Calculations on a B$_{Al}$[0] center (site 1 of 5) in Al$_{5}$BN$_{3}$As$_{3}$ (space group P3m1) (48-site supercell, all Δμ = 0 relative to the elemental phases) with LDA (remark: doubtful: it includes the strain energy of another functional's geometry) yield an E$_{f}$ of 3.72 eV. With PET-OMAD-S (machine-learned potential), we obtain for a V$_{Cu}$[0] center in intermetallic Ti$_{6}$CuZn (space group P4/mmm) (32-site supercell, all Δμ = 0 relative to the elemental phases) an E$_{f}$ of 1.97 eV. With PBEsol, we obtain for a V$_{Mg}$[0] center in MgZn$_{3}$Se$_{4}$ (magnesium zinc selenide) (space group P$\bar{4}$3m) (32-site supercell, all Δμ = 0 relative to the elemental phases) an E$_{f}$ of 4.44 eV. Calculations on a neutral Pt vacancy in NbRh2Pt (space group P4/mmm) (32-atom cell, from the pure elements) with mBEEF (remark: doubtful: it includes the strain energy of another functional's geometry) yield an E$_{f}$ of 3.24 eV. With r2SCAN, we obtain for a neutral Te interstitial in Mo3S3Se2Te (space group P3m1) (36-atom cell, from the pure elements) (remark: doubtful: it includes the strain energy of another functional's geometry) an E$_{f}$ of 3.26 eV. Calculations on a H$_{i}$[0] center in CaCuW$_{2}$O$_{8}$ (calcium copper tungsten oxide) (space group P$\bar{1}$) (36-site supercell, all Δμ = 0 relative to the elemental phases) with r2SCAN+D3(BJ)-ATM (remark: doubtful: it includes the strain energy of another functional's geometry) yield an E$_{f}$ of -0.55 eV. With r2SCAN, we obtain for a V$_{Bi}$[0] center in intermetallic RhBi$_{4}$ (space group C2/m) (supercell of 30 atoms, under rhodium-rich conditions) an E$_{f}$ of 0.35 eV. Calculations on a neutral Sn-on-Co antisite in La5CoSn (space group P4/mmm) (28-atom cell, from the pure elements) with BEEF-vdW (remark: doubtful: it includes the strain energy of another functional's geometry) yield an E$_{f}$ of -0.72 eV.